Simulation summary

optB86b-vdW on r2SCAN geometries predicts that Nb on Zr's site in ZrC (Fm-3m) (remark: not checked against measurements) has a solution energy (against bulk Nb and bulk Zr) of 0.47 eV.
RPBE on r2SCAN geometries gives a Fe-on-Os substitution (Fe_Os) in OsAl (Pm-3m) (remark: not checked against measurements) a solution energy (against bulk Fe and bulk Os) of 0.27 eV.
DFT (r2SCAN) gives a Si-on-Nb substitution (Si_Nb) in niobium monocarbide (NbC) (Fm-3m) (remark: not checked against measurements) a solution energy (against bulk Si and bulk Nb) of 3.59 eV.
optB86b-vdW on r2SCAN geometries gives a Mn-on-Ta substitution (Mn_Ta) in tantalum nitride (TaN) (P-62m) (lowest of the nonequivalent sites, elemental-reference or zero-vacancy-energy bounds for the rich limits, equilibrium with other compounds disregarded) (remark: not checked against measurements; may not be converged with the cell's size) a solution energy (Ta-rich, Mn from bulk Mn) of 1.94 eV and a solution energy (N-rich, Mn from bulk Mn) of -0.74 eV.
r2SCAN+rVV10 on rescaled r2SCAN geometries gives one F atom captured by the N monovacancy in Ti2AlN (P63/mmc) (F adjacent to 6 Ti, relative to the defect-free crystal and gas-phase F2, pure N as reservoir for the removed N) (remark: not checked against measurements) a solution energy (without zero-point energy) of 1.25 eV and a solution energy (with zero-point energy from r2SCAN) of 1.28 eV.
PBEsol on r2SCAN geometries gives interstitial Zn in Ti2N (P42/mnm) (remark: not checked against measurements) a solution energy (against bulk Zn) of 3.81 eV.
optB86b-vdW on r2SCAN geometries predicts that a Cr-on-Al substitution (Cr_Al) in nickel monoaluminide (NiAl) (Pm-3m) (remark: not checked against measurements) has a solution energy (against bulk Cr and bulk Al) of 1.83 eV.
DD-PBE0 on r2SCAN geometries gives an extra W atom in amorphous Al3O3N (charge +4, Fermi level at mid-gap, mean over cells' lowest sites) (remark: not checked against measurements; a learned potential made the glass) a solution energy (against a free W atom) of -4.09 eV.
PBEsol on r2SCAN geometries predicts that gallium interstitial in amorphous Hf41Si11N48 (initially placed in the largest voids and relaxed, averaged over sites) (remark: not checked against measurements; a learned potential made the glass) has a solution energy (against bulk Ga) of 0.67 eV.
RPBE on rescaled r2SCAN geometries gives an interstitial I atom (I_i) in Ni2Al3 (P-3m1) (energetically most favorable site, I supplied by HI precursor, H2 given off) (remark: not checked against measurements; the lowest interstitial has a host atom off its site, which may take a high barrier to reach; in the undisturbed crystal it would dissolve less, bind to vacancies much more strongly and perhaps move faster) a solution energy (without zero-point energy) of 4.42 eV and a solution energy (with zero-point energy from r2SCAN) of 4.43 eV.
r2SCAN on r2SCAN+rVV10 geometries gives one NO molecule in porous organosilicate glass (SiCOH) with two methyl groups to three Si (modelled as Si27C18O45H54) (at one cell's lowest site, centred 2.82 Å from the nearest atom of the undisturbed glass, closest contact N to H 2.67 Å) (remark: not checked against measurements; the glass is a bond-switching model; the search can miss sites where the gas takes an electron or reacts) a solution energy (from the free gas, negative if bound) of -0.09 eV.
RPBE on r2SCAN geometries gives a Re-on-Si substitution (Re_Si) in trimolybdenum silicide (Mo3Si) (Pm-3n) (chemical potentials bounded by the elemental phases or spontaneous vacancy formation, competing compounds not considered) (remark: not checked against measurements) a solution energy (Mo-rich, Re from bulk Re) of 0.63 eV and a solution energy (Si-rich, Re from bulk Re) of 1.85 eV.
DFT (r2SCAN) gives an extra W atom in amorphous In2O3 (charge +6, Fermi level at mid-gap, mean over cells' lowest sites) (remark: not checked against measurements; a learned potential made the glass) a solution energy (against bulk W) of -7.67 eV and a solution energy (against a free W atom) of -15.60 eV.
optB86b-vdW on r2SCAN geometries predicts that a Sn-on-C substitution (Sn_C) in Ti2CN (I41/amd) (ordered alloy) (remark: not checked against measurements) has a solution energy (against bulk Sn and diamond) of 8.45 eV.
DD-PBE0 on r2SCAN geometries gives an interstitial Sr in p-OSG (SiCOH), CH3/Si = 2/3 (q = 0, average of the lowest-energy sites of the cells) (remark: not checked against measurements; the glass is a bond-switching model) a solution energy (against a free Sr atom) of -1.12 eV.
DFT (r2SCAN) predicts that an Os-on-Al substitution (Os_Al) in Mo3Al (Pm-3n) (chemical potentials bounded by the elemental phases or spontaneous vacancy formation, competing compounds not considered) (remark: not checked against measurements) has a solution energy (Mo-rich, Os from bulk Os) of 0.63 eV and a solution energy (Al-rich, Os from bulk Os) of 1.65 eV.
optB86b-vdW on r2SCAN geometries gives an Y-on-Ru substitution (Y_Ru) in ruthenium monosilicide (RuSi) (Pm-3m) (remark: not checked against measurements; may not be converged with the cell's size) a solution energy (against bulk Y and bulk Ru) of 3.21 eV.
r2SCAN+rVV10 on r2SCAN geometries predicts that an extra tin atom in organosilicate glass (SiCOH) in which every Si bears one methyl group (q = +1, midgap Fermi level, mean over the most stable site in each supercell) (remark: not checked against measurements; the glass is a bond-switching model) has a solution energy (against bulk Sn) of 2.63 eV and a solution energy (against a free Sn atom) of -0.76 eV.
r2SCAN+rVV10 on r2SCAN geometries gives lanthanum interstitial in amorphous MgAl2O4 (q = +1, midgap Fermi level, mean over the most stable site in each supercell) (remark: not checked against measurements; a learned potential made the glass; charge or spin leaves the guest in some cells) a solution energy (against bulk La) of -1.09 eV and a solution energy (against a free La atom) of -5.31 eV.
RPBE on r2SCAN geometries gives a Sc-on-Ir substitution (Sc_Ir) in iridium oxide (IrO2) (P42/mnm) (chemical potentials bounded by the elemental phases or spontaneous vacancy formation, competing compounds not considered) (remark: not checked against measurements) a solution energy (Ir-rich, Sc from bulk Sc) of -6.65 eV and a solution energy (O-rich, Sc from bulk Sc) of -8.47 eV.
RPBE on r2SCAN geometries gives a W-on-Nb substitution (W_Nb) in niobium trialuminide (NbAl3) (I4/mmm) (chemical potentials bounded by the elemental phases or spontaneous vacancy formation, competing compounds not considered) (remark: not checked against measurements) a solution energy (Nb-rich, W from bulk W) of 1.08 eV and a solution energy (Al-rich, W from bulk W) of -0.60 eV.
r2SCAN+rVV10 on rescaled r2SCAN geometries predicts that one Br atom captured by the Al monovacancy in ruthenium aluminide (RuAl) (Pm-3m) (Br neighboring 8 Ru and 6 Al, vacancy creation included, reference states: Br2(g) for added Br, elemental aluminum for removed Al) (remark: not checked against measurements) has a solution energy (without zero-point energy) of 4.08 eV and a solution energy (with zero-point energy from r2SCAN) of 4.10 eV.
RPBE on r2SCAN geometries gives Si on Al's site in PtAl2 (Fm-3m) (remark: not checked against measurements) a solution energy (against bulk Si and bulk Al) of 0.46 eV.
optB86b-vdW on r2SCAN geometries gives Na on Nb's site in Nb (Im-3m) (remark: not checked against measurements) a solution energy (against bulk Na) of 2.97 eV.